First-principles data

Task: estimate the r2SCAN+rVV10 result for NO on an initially clean (110) surface of In0.5Ga0.5As (coverage 0.69 per nm², intact) (remark: the alloy is an ordered stand-in; a bond of the surface opens).
Answer: shortest adsorbate–surface O–In distance 2.33 Å, shortest adsorbate–surface N–Ga distance 2.00 Å, shortest adsorbate–surface O–Ga distance 1.92 Å, shortest adsorbate–surface N–As distance 1.87 Å and largest N-O bond length change, adsorbed minus free molecule 0.263 Å

Q: What does r2SCAN+rVV10 give for HCOOH on pristine cubic (bixbyite) In2O3(111) (coverage 0.56 per nm², intact) (remark: at best metastable, as a reacted form is lower in r2SCAN+rVV10; a bond of the surface opens)?
A: The shortest adsorbate–surface O–In distance is 2.17 Å, the shortest adsorbate–surface C–O distance is 1.35 Å, the largest C-O bond length change, adsorbed minus free molecule is 0.233 Å, the largest O-H bond length change, adsorbed minus free molecule is -0.006 Å and the largest C-H bond length change, adsorbed minus free molecule is 0.002 Å.